Computed values

1. tetragonal Al2PAs (P-4m2), -2% biaxial strain in the (110) plane: r2SCAN E_strained − E_unstrained 7.326 meV per atom, average in-plane stress (tensile positive) -2.764 GPa
2. delafossite CuAlO2 (R-3m), -3% biaxial strain in the (11-20) plane: r2SCAN E_strained − E_unstrained 31.16 meV per atom, average in-plane stress (tensile positive) -17.17 GPa
3. δ-AuSn (P63/mmc), +0.5% uniaxial strain along [11-20]: PET-OMat-S (machine-learned potential) E_strained − E_unstrained 0.091 meV per atom, uniaxial stress (tension positive) 0.232 GPa
4. zinc-blende aluminium phosphide (F-43m), +2% uniaxial strain along [110], other dimensions held: PET-OMAD-S (machine-learned potential) E_strained − E_unstrained 3.630 meV per atom, uniaxial stress (tension positive) 2.831 GPa
5. moganite (silicon dioxide), +1.5% biaxial strain in the (100) plane: PET-OMat-S (machine-learned potential) E_strained − E_unstrained 1.100 meV per atom, average in-plane stress (tensile positive) 0.869 GPa
6. CGe2Si5 (I-42m), +1.5% shear strain between [110] and [001]: GFN1-xTB (tight binding) E_strained − E_unstrained 0.892 meV per atom, shear stress σ_s 0.993 GPa
7. Mg2Cd2ZnTe5 (R3m), +3.38% shear strain between [0001] and [1-100]: PET-OMat-S (machine-learned potential) E_strained − E_unstrained 1.267 meV per atom, shear stress σ_s 0.374 GPa
8. tetragonal Ba-In compound Ba5In (P4/mmm), -1.2% biaxial strain in the (100) plane: MACE-MPA-0 (machine-learned potential) E_strained − E_unstrained 1.148 meV per atom, average in-plane stress (tensile positive) -0.280 GPa